orthorhombic YBi2 (space group Cmce, orthorhombic) by DFT (PBEsol) -> formation energy from the elements -0.62 eV atom⁻¹